DFT results

At the PBEsol level, TiCuSb [I4/mmm, no. 139] shows a density of states within about 0.2 eV of the Fermi energy of 0.551 states/eV per atom, an isotropic shear modulus μ (Hill approximation) of 50.74 GPa, a Young's modulus (Voigt–Reuss–Hill average) of 133.7 GPa, an elastic constant C11 of 185.4 GPa, an elastic constant C12 of 99.63 GPa and an elastic constant C13 of 79.41 GPa.

At the r2SCAN level, an Y6Ga2Al(10-10) slab [P-62m, no. 189] (slab thickness = 6.7 Å) shows a density of states within about 0.2 eV of the Fermi energy of 1.197 states/eV per atom.

According to TM, a TaNi(001) slab [P4/nmm, no. 129] (slab thickness = 5.8 Å) has a density of states within about 0.2 eV of the Fermi energy of 1.581 states/eV per atom.

At the PBEsol level, a film, in (100) orientation, of PtTe5 (thickness ~10 Å, Se replacing the outermost Te atoms) shows a density of states within about 0.2 eV of the Fermi energy of 0.535 states/eV per atom.